At the r²SCAN level, Sm2CdGe2 [P4/mbm] shows an average Bader charge of Sm of 1.42 e, an average Bader charge of Cd of -0.37 e and an average Bader charge of Ge of -1.23 e.
According to r²SCAN, ZnIn4 [I4/mmm, no. 139] has a Zn-3d N(EF) per eV per Zn atom of 0.007, an In-5s N(EF) per eV per In atom of 0.12 and an In-5p N(EF) per eV per In atom of 0.30.
At the r²SCAN shifted to the HSE06 gap level, beryllia (BeO) [Pm-3n, no. 223] shows a refractive index extrapolated to infinite wavelength of 1.59, a high-frequency relative permittivity of 2.51, a refractive index n (λ = 589 nm) of 1.59, an Abbe number of 96, a lowest photon energy with direct absorption coefficient α_dir ≥ 1 μm⁻¹ of 7.13 eV and a theoretical absorption onset relative to the band gap of 0.05 eV. In the lab, BeO (P63mc) shows an electronic permittivity of 3 (optical dielectric constant). In the lab, BeO (hexagonal, P63mc) shows a refractive index of 1.72 (at 589 nm).
According to r²SCAN, CaTaRu2 [P4/mmm] has a Drude plasma energy ħΩ_p of 5.23 eV, an rms Fermi velocity ⟨v_F²⟩^(1/2) of 6.76 ×10⁵ m/s, a product of electrical resistivity ρ and carrier mean free path λ of 12.5 ×10⁻¹⁶ Ω m², a smallest principal plasma frequency of 4.67 eV, a maximum plasma frequency of 5.49 eV and a ρ0λ along the best axis of 11.7 ×10⁻¹⁶ Ω m².
At the r²SCAN level, BaAuZnGa2 [I-4m2] shows an E_form of -0.5 eV atom⁻¹.
According to r²SCAN, Fe2Zn5 [P4/mbm, no. 127] has a magnetic moment per atom of 0.0 Bohr magnetons per atom.
At the r²SCAN level, Ni2Pd3Au [P4/mmm, no. 123] shows an interband contribution to ε2 at 3 eV of 11 and an interband contribution to ε2 at 5 eV of 4.7.
According to r²SCAN+rVV10 shifted to the HSE06 gap, Mg3AsP [P2_1/m, no. 11] has a principal refractive index at 589 nm (33° from a) of 2.77, a refractive index (589 nm, 29° from c) of 2.84 and a real part of the refractive index for E ∥ b at 589 nm of 2.84.
According to r²SCAN, Sc4BiP3 [P63/mmc] has an average interband dielectric loss factor ε″ over the 800–2500 nm band of 17.
At the r²SCAN level, SrPtAuAl5 [Imm2, no. 44] shows a bare Drude plasma energy of 5.08 eV, a minimum unscreened plasma energy over polarizations of 4.78 eV, a lowest bulk plasmon energy of 14.52 eV, a solar energy absorption of an opaque layer of 41 %, a daylight transmission at 10 nm thickness of 20 % and a spectral width of the indefinite-permittivity range of 0.00 eV.
At the r²SCAN+rVV10 level, Ag2GaGeSe4 [I-4, no. 82] shows an interband contribution to ε2 at 3 eV of 7.2 and an interband contribution to ε2 at 5 eV of 7.7.
According to r²SCAN+rVV10 shifted to the HSE06 gap, TlUH2F8 [P-1, no. 2] has a refractive index at 589 nm for light polarized at 35° to b of 1.54, a principal refractive index at 589 nm (25° from a) of 1.57 and a refractive index (589 nm, 22° from c) of 1.60.